Computed values

[HSE06 hybrid DFT] interstitial O in a heterostructure of monoclinic HfO2(010) between TiN(001) electrodes carrying 7.5 extra O per square nanometre, at interface 1, within the outer electrode plane, coverage 9.4×10¹³ cm⁻² (remark: one site in one model; the defect moves or rebonds away from this site): Bader partial charge of O = -1.32 e